Calculated properties

Compound  Symmetry  Case  Functional  Remark  Result
RuCu3Al8  C222  +3.6% biaxial strain in the (010) plane  r²SCAN  -  volume 15.2 A^3/atom
Co₂PtNi₈  C2/m  -  GGA-PBEsol  -  net magnetic moment μ 0.79 μB/atom
HfRuGa₂  Cmcm  fixed HfCoGa₂ cell  GGA-PBEsol  -  average DOS within approximately ±0.2 eV of the Fermi level 0.737 states/eV per atom
YOBr  R3̄m  fixed YOCl cell  HSE06+D3  -  average nearest-neighbor distance 2.460 angstrom; avg. NN distance at the Br site (3 neighbors) 2.885 angstrom
UO3  P212121  +1.8% shear strain between [100] and [010]  GGA-PBEsol  without LO-TO splitting  highest Γ-point phonon frequency 775 cm⁻¹
Hf₄ZrSnN₈  Amm2  ε_[010] = +1.2%, uniaxial  SevenNet-l3i5 (machine-learned potential)  -  E_strain 2.337 meV per atom; uniaxial stress σ (positive in tension) 5.077 GPa
Pb₃Hg₂S₅  I4/mmm  -  GGA-PBEsol  -  bulk elastic modulus 61 GPa
ZrMo₂O₈  P3̄m1  ε_[11̄00] = +1%, uniaxial  rev-vdW-DF2  -  m_e* 0.85 mₑ